Calculated properties

With r2SCAN+rVV10, we obtain for CuAl5S8 (space group P4332) (no spin) an energy of formation of -1.13 eV per atom. Calculations on Er8Os5Cu3 (space group Pm-3m) with DFT (r2SCAN) yield an energy of formation of -0.34 eV per atom. With r2SCANh, we obtain for Ca2SnAsS6O24 (space group R3) an energy of formation of -1.70 eV per atom. Calculations on Mg2MnN2 (space group C2/m) with r2SCAN+rVV10 yield an energy of formation of -0.80 eV per atom. With DFT (r2SCAN), we obtain for GaSnF7 (space group Imma) an energy of formation of -2.73 eV per atom. Calculations on TiMo3Te8 (space group P-3m1) with r2SCAN+D4 yield an energy of formation of -0.40 eV per atom. With hybrid DFT (HSE06), we obtain for ordered Ba0.5Sr1.5TiGeO6 (space group Pn-3m) an energy of formation of -2.77 eV per atom. With DFT (r2SCAN), we obtain for gadolinium titanium tantalate (space group Pna21) an energy of formation of -3.46 eV per atom. Calculations on La2AlGeO6 (space group C2/m) with DFT (r2SCAN) yield an energy of formation of -2.95 eV per atom. Calculations on NiPdF6 (space group R-3) with r2SCAN+U yield an energy of formation of -1.80 eV per atom. Calculations on HfTaMo2C4 (space group Pnnm) with DFT (r2SCAN) yield an energy of formation of -0.47 eV per atom. Calculations on Mo3SiB2 (space group I-4m2) (no spin) with DFT (r2SCAN) yield an energy of formation of -0.47 eV per atom. Calculations on In2IrO6 (space group P42/mnm) with DFT (r2SCAN) yield an energy of formation of -1.28 eV per atom. With r2SCAN+rVV10, we obtain for NaAgPdCl4 (space group Pcca) an energy of formation of -1.09 eV per atom. With DFT (r2SCAN), we obtain for LaY2O4 (space group R-3m) an energy of formation of -3.54 eV per atom. Calculations on ErPt2Ga (space group P63/mmc) with DFT (r2SCAN) yield an energy of formation of -1.18 eV per atom. With r2SCAN+U, we obtain for K16CoMo7O32 (space group Pm) an energy of formation of -2.04 eV per atom. With DFT (r2SCAN), we obtain for BaSc6Ge2N4 (space group P4/mmm) an energy of formation of -1.50 eV per atom. With r2SCAN+rVV10, we obtain for WTe2 (space group Pmn21) an energy of formation of -0.12 eV per atom. In the lab, WTe2 (Pmn21) shows a formation enthalpy of -38 kJ/mol (single crystal, 298.15 K, fluorine combustion calorimetry). Calculations on ScTiCo2Si2 (space group Pmn21) with DFT (r2SCAN) yield an energy of formation of -0.75 eV per atom. With DFT (r2SCAN), we obtain for Ta2FeOsAl2 (space group C2/m) an energy of formation of -0.40 eV per atom. With DFT (r2SCAN), we obtain for Y3NbO7 (space group Imma) an energy of formation of -3.59 eV per atom. With DFT (r2SCAN), we obtain for MnCo3Al2 (space group P4/mmm) an energy of formation of -0.39 eV per atom. Calculations on CaHf2SiO7 (space group Cmcm) with DFT (r2SCAN) yield an energy of formation of -3.51 eV per atom. With r2SCAN+U+rVV10, we obtain for Tl4Cu11Sn3O18 (space group C2/m) an energy of formation of -1.00 eV per atom. With r2SCAN+rVV10, we obtain for BaYCuTe2Se (space group Cmcm) an energy of formation of -1.61 eV per atom. With r2SCAN+rVV10, we obtain for molybdomenite (lead selenite) an energy of formation of -1.16 eV per atom. Experimentally, it has a formation enthalpy of -127.3 kcal/mol (298 K). Calculations on ordered Mg0.5Zn0.5Ta2O6 (space group Cmmm) with hybrid DFT (HSE06) yield an energy of formation of -2.81 eV per atom. With DFT (r2SCAN), we obtain for RhSi (space group P21/c) an energy of formation of -0.79 eV per atom. When RhSi (P213) is measured, the formation enthalpy is -122.17 kJ/mol, or -0.63312 eV/atom. With DFT (r2SCAN), we obtain for HfTi3CN3 (space group R3m) an energy of formation of -1.70 eV per atom. Calculations on ScCu2As2 (space group P-3m1) with r2SCAN+rVV10 yield an energy of formation of -0.64 eV per atom. With DFT (r2SCAN), we obtain for LiZr2Ta2C3O2 (space group R-3m) an energy of formation of -1.66 eV per atom.